r²SCAN predicts that a Lu_Y center (18-fold site) in YPd3AuB (space group P6/mmm) (on 1 of 6 sublattice sites) has an electronic DOS in a window of about ±0.4 eV centered on the Fermi energy of 0.365 states/eV per atom.
BLYP+D3 gives Bi substituting for S (next to 1 Sb) in a sheet of SbS2 (1 in 20) a net μ_spin per cell of 1 Bohr magnetons and a largest atomic spin magnetic moment of 0.224 Bohr magnetons.
DFT-LDA predicts that a (100) slab of MgMnCu2S4 (space group I-42m) (5.3 Å thick film) has an electronic DOS in a window of about ±0.2 eV centered on the Fermi energy of 0.288 states/eV per atom, a spin polarization near the Fermi level of 99.99 % and a largest atomic spin magnetic moment of 3.112 Bohr magnetons.
DFT-LDA gives AgCu2 (space group Cm) an electronic DOS in a window of about ±0.4 eV centered on the Fermi energy of 0.298 states/eV per atom.
r²SCAN gives a (001) slab of KInGe2O6 (space group C2/c) (5.4 Å thick film) a conduction band minimum below the vacuum level of 4.70 eV.
GGA-PBEsol gives a Nb_Zr center in Zr2TiSe6 (space group P-3m1) (on 1 of 8 sublattice sites) (remark: doubtful: a missing or small moment may come from starting with too little spin, or none) a calculated ε(lowest unoccupied) − ε(highest occupied) of 0.000 eV.
r²SCAN predicts that La2MnIr3P4 (space group P-4m2) has an electronic DOS in a window of about ±0.4 eV centered on the Fermi energy of 0.468 states/eV per atom.
GGA-PBEsol predicts that a Hf_Zr center in ScZrP2 (space group R-3m) (on 1 of 7 sublattice sites) has an electronic DOS in a window of about ±0.4 eV centered on the Fermi energy of 0.354 states/eV per atom.
r²SCAN gives a (11-20) slab of chromium aluminium carbide (space group R-3m) (8.4 Å thick film) a surface energy of 2.04 J m⁻².
WC predicts that Ca2ZnSi (space group Fm-3m) has an electronic DOS in a window of about ±0.4 eV centered on the Fermi energy of 0.304 states/eV per atom.
DFT-LDA predicts that an isolated sheet of SiAsS (space group P-1) (2-layer slab) has an ionization potential (IP) of 5.57 eV.
r²SCAN predicts that BAl4PAs4 (space group Cm) has a lattice constant a of 6.700 Å, a b-axis lattice constant of 3.870 Å, a c-axis length of 16.07 Å, a crystal density of 3.616 g/cm^3, a mean nearest-neighbour distance of 2.320 Å and an average nearest-neighbor distance for arsenic atoms of 2.304 Å.
r2SCAN+SOC predicts that a neutral Vac_Ru center (site 2 of 8) in ordered W0.75Mo0.25Ru3 (space group Pmm2) (32-atom supercell) has an electronic DOS in a window of about ±0.4 eV centered on the Fermi energy of 0.948 states/eV per atom.
r2SCAN-L predicts that Pb substituting for Sn (11-fold site) in Pd2Sn (space group P-62m) (16.7% Pb) has an electronic DOS in a window of about ±0.4 eV centered on the Fermi energy of 0.295 states/eV per atom.
HSE gives the (100) surface of MnAu2Ag (space group I-4m2) (6.0 Å film) (remark: doubtful: it includes the strain energy of another functional's geometry) a surface energy of 1.09 J m⁻².
r²SCAN gives TaVN (space group Cm) a formation energy from the elements of -1.02 eV atom⁻¹.